TaMnNi₂ (I4/mmm, #139), same cell size and shape as TaMnPt₂
functional: r2SCAN
total magnetic moment per atom: 0.84 Bohr magnetons per atom

nido-pentaborane (I4mm, #107)
functional: MN15-L
strong-absorption onset (α = 10 μm⁻¹): 6.714 eV
optical reflectivity at a wavelength of 589 nm: 6.950 %
optical constant n at 589 nm: 1.716
imaginary refractive index (589 nm): 0.000
optical constant n at 193 nm: 2.270
imaginary refractive index (193 nm): 0.005

Fe₂MnPdNi₄ (P4/mmm, #123)
functional: r2SCAN
remark: without LO-TO splitting
highest optical phonon frequency at Γ: 305 1/cm

Nb₅Se₂ (I4/mmm, #139)
functional: GFN1-xTB (tight binding)
remark: doubtful: it relaxed to a cell whose proportions differ from the given one's by over 8%
elastic constant C33: 127.0 GPa
elastic constant C44: 39.71 GPa
Poisson's ratio (Hill): 0.271

C₄H₈N₂O₂S (P-1, #2)
functional: rVV10
remark: doubtful
electron band mass: 3.49 m_e

Ta₄Mo₃ (I4/mmm, #139), ε_[100] = -1%, uniaxial
functional: r2SCAN-L
density of electronic states g(E) within roughly 0.2 eV on either side of the Fermi level: 0.876 states/eV per atom
E_strained − E_unstrained: 1.094 meV per atom
uniaxial stress (+ tensile, − compressive): -2.201 GPa

In3Al2P5 (C2/m)
functional: PET-OMat-S (machine-learned potential)
average volume per atom: 19.1 Å^3/atom

CuCd2ScTe4 (C2)
functional: PBEsol
total-energy difference E − E(ordered I-42m): -1.463 meV per atom

ScGaAl2O6 (P-3m1)
functional: SevenNet-l3i5+D3(BJ) (machine-learned potential)
lowest zone-center optical phonon frequency (negative if imaginary): 113.2 1/cm

BaP₂O₄H₄ (Ccce, #68), ε_[001] = +0.5%, uniaxial
functional: MS-B86bl
hole effective mass (harmonic mean over directions): 1.547 m_e

Ag₂MnSiSSe₃ (Cm, #8)
functional: MACE-MPA-0 (machine-learned potential)
incompressibility: 48 GPa

Hf₂TaS₅Te (P3m1, #156), -0.8% biaxial strain parallel to (0001)
functional: LDA
density of electronic states g(E) within roughly 0.2 eV on either side of the Fermi level: 0.367 states/eV per atom

Sr₂NiPdS₄ (C2/m, #12)
functional: PET-OMat-S (machine-learned potential)
formation energy per atom: -1.18 eV atom⁻¹

Ru4CuAl3 (R-3m)
functional: r2SCAN
density of electronic states g(E) within roughly 0.2 eV on either side of the Fermi level: 0.963 states/eV per atom

SnW₃S₃Se₅ (P3m1, #156)
functional: HSE06+D3(BJ)
remark: doubtful: the gap is so narrow that the bands may be crossed or inverted
theoretical direct band gap: 1.268 eV

C₁₂H₄I₄O₂S₄ (P-1, #2), under 2 GPa pressure
functional: rVV10
remark: without LO-TO splitting
highest optical phonon frequency at Γ: 3160 1/cm

ordered La₃Ga₀.₇₅Al₀.₂₅ (P4/mmm, #123)
functional: PBEsol
density of electronic states g(E) within roughly 0.4 eV on either side of the Fermi level: 1.139 states/eV per atom
G_VRH: 22.73 GPa
Hill Young's modulus EH: 58.39 GPa
elastic constant C11: 66.54 GPa
elastic constant C12: 35.22 GPa
elastic constant C13: 34.55 GPa

ordered Hf₀.₅Zr₀.₅WC₂ (P2/m, #10)
functional: PBEsol
density of electronic states g(E) within roughly 0.2 eV on either side of the Fermi level: 0.276 states/eV per atom
G_VRH: 218.0 GPa
Hill Young's modulus EH: 532.0 GPa
Poisson's ratio (Hill): 0.220
polycrystalline P-wave velocity: 6.905 km s⁻¹
transverse acoustic velocity vT in polycrystalline form: 4.137 km s⁻¹

Co₃AgCu₄ (Cm, #8)
functional: SOGGA
density of electronic states g(E) within roughly 0.2 eV on either side of the Fermi level: 0.884 states/eV per atom
spin polarisation in the vicinity of the Fermi level: -59.66 %
maximum spin magnetic moment on a single atom: 1.674 μ_B

TaNi₂B₄ (Immm, #71)
functional: HSE12
theoretical E_gap: 0.00 eV

tetragonal lanthanum orthovanadate, ε_[100] = -2%, uniaxial
functional: TPSS
theoretical direct band gap: 3.185 eV

MgZrTe2 (P63/mmc)
functional: PBEsol
incompressibility: 69 GPa

Co4Sb4SeS3 (R3), on the lattice of Ir4Sb4SeS3
functional: HSE06
electron band mass: 4.81 m_e

In3VO4 (Imm2)
functional: HSE06
theoretical direct band gap: 1.664 eV